DFT results

- trigonal MgHfCl6 (P-31c): DFT-HSE06 calculated minimum direct band gap 5.49 eV, calculated E_gap with SO coupling 5.34 eV, calculated spin-orbit-corrected direct band-gap energy 5.43 eV